DFT results

* ZnO (zinc(II) oxide), complex formed by a N-for-O substitution and a Ga-for-Zn substitution ($\mathrm{N_{O}}$–$\mathrm{Ga_{Zn}}$), charge +1, spin 1/2, about Cs symmetry, nucleus: Zn with 3 O at 1.93 to 1.94 Å and 1 N at 2.15 Å, 2.15 Å from the atom with the most spin: PBEsol on HSE06 geometries (remark: the isotropic part lacks core polarization) ⁶⁷Zn Fermi contact parameter a -15.8 MHz, axial hyperfine parameter b(⁶⁷Zn) (where A∥ = a + 2b) 7.09 MHz